Computed values

compound, case, theory, remark, result
isolated slab with 6 metal-atom layers built from bulk P21/c ZrO2 in the (100) orientation, 2 HF adsorbed on each surface per 28 Å² cell, LDA on r2SCAN+rVV10 geometries, not checked against measurements, "E_surf (mean of both faces, relative to the crystal and free HF at 0 K) -0.92 J m-2; E_rel w.r.t. monoclinic P21/c bulk and HF(g) at 0 K -264.8 meV per cation; average adsorption energy E_ads per HF molecule, referenced to the clean slab (negative if favourable) -2.366 eV"
free-standing (100) slab of polar orthorhombic (Pca21) Hf0.5Zr0.5O2 with 6 cation layers, "[001] polar axis, layer-by-layer Hf/Zr ordering, biaxial strain ε = +1.5%, adsorbate-free", LDA on r2SCAN+rVV10 geometries, not checked against measurements; it may have no barrier to the lower form; only metastable, "E_surf (mean of both faces, relative to the equally strained crystal) 1.81 J m-2; E_rel (ref. bulk m-phase, P21/c, at zero strain) 579.6 meV per cation; vacuum level step across the film (positive-polarization side minus negative-polarization side) -0.16 eV"